{"formula": "HgC4N2H4Br2", "sg": "C2/m", "xc": "r2SCAN+rVV10", "single-crystal elastic constant C46 [GPa]": -2.2}
{"formula": "Sr4Ag3Zn", "sg": "Pmm2", "xc": "r²SCAN", "single-crystal elastic constant C44 [GPa]": 18.3, "single-crystal elastic constant C55 [GPa]": 16.3, "single-crystal elastic constant C66 [GPa]": 17.6}
{"formula": "δ-Er2S3", "sg": "P21/m", "xc": "r²SCAN", "single-crystal elastic constant C44 [GPa]": 42.7, "single-crystal elastic constant C55 [GPa]": 38.1, "single-crystal elastic constant C66 [GPa]": 26.2, "single-crystal elastic constant C15 [GPa]": -0.5, "single-crystal elastic constant C25 [GPa]": -0.5, "single-crystal elastic constant C35 [GPa]": 1.6}
{"formula": "Sc3RuPd2Ge3", "sg": "Amm2, orthorhombic", "xc": "r²SCAN", "single-crystal elastic constant C11 [GPa]": 187, "single-crystal elastic constant C12 [GPa]": 114, "single-crystal elastic constant C13 [GPa]": 105, "single-crystal elastic constant C22 [GPa]": 211, "single-crystal elastic constant C23 [GPa]": 95.1, "single-crystal elastic constant C33 [GPa]": 237}
{"formula": "sodium hydroxide", "sg": "Pbcm, orthorhombic", "xc": "r²SCAN", "single-crystal elastic constant C44 [GPa]": 29.3, "single-crystal elastic constant C55 [GPa]": 29.3, "single-crystal elastic constant C66 [GPa]": 36.2}
{"formula": "GaTeSe2", "sg": "P1, triclinic", "xc": "r2SCAN+rVV10", "single-crystal elastic constant C44 [GPa]": 6.8, "single-crystal elastic constant C55 [GPa]": 9.4, "single-crystal elastic constant C66 [GPa]": 12.1, "single-crystal elastic constant C14 [GPa]": 1.9, "single-crystal elastic constant C15 [GPa]": 3.3, "single-crystal elastic constant C16 [GPa]": 1.9}
{"formula": "LaRu3Ga2", "sg": "P6/mmm, hexagonal", "xc": "r²SCAN", "single-crystal elastic constant C11 [GPa]": 230, "single-crystal elastic constant C12 [GPa]": 115, "single-crystal elastic constant C13 [GPa]": 108, "single-crystal elastic constant C33 [GPa]": 253, "single-crystal elastic constant C44 [GPa]": 66.8}
{"formula": "Tl5Nb2S4Br9", "sg": "Immm, orthorhombic", "xc": "r2SCAN+rVV10", "single-crystal elastic constant C11 [GPa]": 42.6, "single-crystal elastic constant C12 [GPa]": 12.6, "single-crystal elastic constant C13 [GPa]": 11.2, "single-crystal elastic constant C22 [GPa]": 34.3, "single-crystal elastic constant C23 [GPa]": 25.7, "single-crystal elastic constant C33 [GPa]": 38.0}
{"formula": "Sr3Pt2P4", "sg": "C2/m, monoclinic", "xc": "r²SCAN", "single-crystal elastic constant C11 [GPa]": 135, "single-crystal elastic constant C12 [GPa]": 46.9, "single-crystal elastic constant C13 [GPa]": 56.7, "single-crystal elastic constant C22 [GPa]": 173, "single-crystal elastic constant C23 [GPa]": 53.7, "single-crystal elastic constant C33 [GPa]": 151}
{"formula": "Y2PdAuGa4", "sg": "Amm2, orthorhombic", "xc": "r²SCAN", "single-crystal elastic constant C44 [GPa]": 47.8, "single-crystal elastic constant C55 [GPa]": 65.4, "single-crystal elastic constant C66 [GPa]": 80.7}
{"formula": "Ba3Pt8Zn", "sg": "R3m, rhombohedral", "xc": "r²SCAN", "single-crystal elastic constant C11 [GPa]": 157, "single-crystal elastic constant C12 [GPa]": 101, "single-crystal elastic constant C13 [GPa]": 75.0, "single-crystal elastic constant C33 [GPa]": 200, "single-crystal elastic constant C44 [GPa]": 27.5, "single-crystal elastic constant C14 [GPa]": 10.0}
{"formula": "K4SrU3O12", "sg": "Im-3m, cubic", "xc": "r²SCAN", "single-crystal elastic constant C11 [GPa]": 222, "single-crystal elastic constant C12 [GPa]": 45.0, "single-crystal elastic constant C44 [GPa]": 31.8}
{"formula": "Rh6Zn5In", "sg": "Immm, orthorhombic", "xc": "r²SCAN", "single-crystal elastic constant C44 [GPa]": 108, "single-crystal elastic constant C55 [GPa]": 55.4, "single-crystal elastic constant C66 [GPa]": 108}
{"formula": "RaGe6N8", "sg": "Imm2, orthorhombic", "xc": "r²SCAN", "single-crystal elastic constant C11 [GPa]": 227, "single-crystal elastic constant C12 [GPa]": 80.7, "single-crystal elastic constant C13 [GPa]": 68.3, "single-crystal elastic constant C22 [GPa]": 258, "single-crystal elastic constant C23 [GPa]": 63.4, "single-crystal elastic constant C33 [GPa]": 296}
{"formula": "CaYP7O20", "sg": "C2/c, monoclinic", "xc": "r²SCAN", "single-crystal elastic constant C44 [GPa]": 41.0, "single-crystal elastic constant C55 [GPa]": 25.1, "single-crystal elastic constant C66 [GPa]": 35.8, "single-crystal elastic constant C15 [GPa]": -13.8, "single-crystal elastic constant C25 [GPa]": 1.0, "single-crystal elastic constant C35 [GPa]": 5.4}
{"formula": "BaRh4Si4", "sg": "I4/m, tetragonal", "xc": "r²SCAN", "single-crystal elastic constant C11 [GPa]": 190, "single-crystal elastic constant C12 [GPa]": 106, "single-crystal elastic constant C13 [GPa]": 124, "single-crystal elastic constant C33 [GPa]": 201, "single-crystal elastic constant C44 [GPa]": 61.3, "single-crystal elastic constant C66 [GPa]": 67.0}
{"formula": "Zr2TiPd4As4", "sg": "Pm", "xc": "r²SCAN", "single-crystal elastic constant C11 [GPa]": 170, "single-crystal elastic constant C12 [GPa]": 102, "single-crystal elastic constant C13 [GPa]": 94.1, "single-crystal elastic constant C22 [GPa]": 196, "single-crystal elastic constant C23 [GPa]": 115, "single-crystal elastic constant C33 [GPa]": 244}
{"formula": "BaGaBi2", "sg": "C2/c, monoclinic", "xc": "r2SCAN+rVV10", "single-crystal elastic constant C44 [GPa]": 16.7, "single-crystal elastic constant C55 [GPa]": 10.0, "single-crystal elastic constant C66 [GPa]": 16.8, "single-crystal elastic constant C15 [GPa]": -0.1, "single-crystal elastic constant C25 [GPa]": 1.1, "single-crystal elastic constant C35 [GPa]": 2.3}
{"formula": "Sr2Ni3CuGe2", "sg": "P3m1, trigonal", "xc": "r²SCAN", "single-crystal elastic constant C11 [GPa]": 186, "single-crystal elastic constant C12 [GPa]": 70.9, "single-crystal elastic constant C13 [GPa]": 23.4, "single-crystal elastic constant C33 [GPa]": 117, "single-crystal elastic constant C44 [GPa]": 16.3, "single-crystal elastic constant C14 [GPa]": 0.3}
{"formula": "Ag2CuFeF7", "sg": "C2/c, monoclinic", "xc": "r2SCAN+U", "single-crystal elastic constant C46 [GPa]": 0.4}
{"formula": "ordered SrSe0.25S0.75", "sg": "C2/m, monoclinic", "xc": "r2SCAN+rVV10", "single-crystal elastic constant C46 [GPa]": -10.0}
{"formula": "MgNiSnO4", "sg": "Imma, orthorhombic", "xc": "r2SCAN+U", "single-crystal elastic constant C44 [GPa]": 96.8, "single-crystal elastic constant C55 [GPa]": 80.7, "single-crystal elastic constant C66 [GPa]": 49.6}
{"formula": "Ga4B6O15", "sg": "R3, rhombohedral", "xc": "r²SCAN", "single-crystal elastic constant C11 [GPa]": 129, "single-crystal elastic constant C12 [GPa]": 47.3, "single-crystal elastic constant C13 [GPa]": 74.1, "single-crystal elastic constant C33 [GPa]": 339, "single-crystal elastic constant C44 [GPa]": 74.8, "single-crystal elastic constant C14 [GPa]": -13.4}
{"formula": "BaAu2As2", "sg": "P2_1/m, monoclinic", "xc": "r²SCAN", "single-crystal elastic constant C46 [GPa]": 1.0}
{"formula": "C12H12CoN4O4", "sg": "C2/c, monoclinic", "xc": "r2SCAN+rVV10", "remark": "elastically unstable", "single-crystal elastic constant C44 [GPa]": 12.2, "single-crystal elastic constant C55 [GPa]": 10.3, "single-crystal elastic constant C66 [GPa]": 2.6, "single-crystal elastic constant C15 [GPa]": -3.5, "single-crystal elastic constant C25 [GPa]": -6.4, "single-crystal elastic constant C35 [GPa]": -1.7}
{"formula": "BiCrSbO6", "sg": "P42nm", "xc": "r2SCAN+U", "single-crystal elastic constant C11 [GPa]": 228, "single-crystal elastic constant C12 [GPa]": 156, "single-crystal elastic constant C13 [GPa]": 131, "single-crystal elastic constant C33 [GPa]": 389, "single-crystal elastic constant C44 [GPa]": 80.4, "single-crystal elastic constant C66 [GPa]": 174}
{"formula": "β-nickel pyroarsenate", "xc": "r2SCAN+U", "single-crystal elastic constant C46 [GPa]": 1.0}
{"formula": "PdBi3", "sg": "Im-3, cubic", "xc": "r2SCAN+rVV10", "single-crystal elastic constant C11 [GPa]": 111, "single-crystal elastic constant C12 [GPa]": 47.9, "single-crystal elastic constant C44 [GPa]": 16.8}
{"formula": "TiPd2Zn", "sg": "I4/mmm, tetragonal", "xc": "r²SCAN", "single-crystal elastic constant C11 [GPa]": 207, "single-crystal elastic constant C12 [GPa]": 165, "single-crystal elastic constant C13 [GPa]": 143, "single-crystal elastic constant C33 [GPa]": 245, "single-crystal elastic constant C44 [GPa]": 81.6, "single-crystal elastic constant C66 [GPa]": 128}
{"formula": "M-fergusonite dysprosium tantalate", "xc": "r²SCAN", "single-crystal elastic constant C46 [GPa]": -6.0}
{"formula": "AgGaGe2O6", "sg": "C2/c, monoclinic", "xc": "r²SCAN", "single-crystal elastic constant C11 [GPa]": 71.1, "single-crystal elastic constant C12 [GPa]": 33.5, "single-crystal elastic constant C13 [GPa]": 40.4, "single-crystal elastic constant C22 [GPa]": 82.7, "single-crystal elastic constant C23 [GPa]": 80.2, "single-crystal elastic constant C33 [GPa]": 151}
{"formula": "ZrTaNb4", "sg": "C2/m, monoclinic", "xc": "r²SCAN", "single-crystal elastic constant C44 [GPa]": 15.5, "single-crystal elastic constant C55 [GPa]": 28.4, "single-crystal elastic constant C66 [GPa]": 14.2, "single-crystal elastic constant C15 [GPa]": 15.3, "single-crystal elastic constant C25 [GPa]": 7.4, "single-crystal elastic constant C35 [GPa]": -15.1}